First-principles data

At the r2SCAN+rVV10 level, Ru(0001) with adsorbed SiH3 and no other surface species or termination layer (non-dissociative adsorption, θ = 0.99 nm⁻²) (remark: at best metastable, as a reacted form is lower in r2SCAN+rVV10) shows a net atoms-in-molecules (Bader) charge on the adsorbate of 0.14 e, a ΔΦ_ads of -0.14 eV and an unsigned net spin moment of the adsorbate by Hirshfeld population analysis of 0.00 μ_B.
According to rev-vdW-DF2, MoCl_ads on molybdenum (110) has a net QTAIM charge on the adsorbate of -0.39 e, a change in work function due to adsorption of one adsorbate per 1.12 nm² of -0.13 eV and an ω_max of the adsorbate (harmonic) of 267 cm-1.